Simulation summary

CsAcHgS3 (space group P21/m, no. 11) by r2SCAN+rVV10 -> mean Bader effective charge Q_B of Cs 0.82 e, mean Bader effective charge Q_B of Hg 0.44 e, mean Bader effective charge Q_B of Ac 2.07 e, mean Bader effective charge Q_B of S -1.11 e
TaP2O7 (space group P21, no. 4) by r2SCAN -> mean Bader effective charge Q_B of Ta 2.75 e, mean Bader effective charge Q_B of P 3.90 e, mean Bader effective charge Q_B of O -1.51 e
Mg6HfO8 (space group Fm-3m) by r2SCAN -> mean Bader effective charge Q_B of Mg 1.75 e, mean Bader effective charge Q_B of Hf 2.57 e, mean Bader effective charge Q_B of O -1.63 e
ScMgAgSn (space group Pmmm, no. 47) by r2SCAN -> mean Bader effective charge Q_B of Sc 1.43 e, mean Bader effective charge Q_B of Mg 1.48 e, mean Bader effective charge Q_B of Ag -1.35 e, mean Bader effective charge Q_B of Sn -1.55 e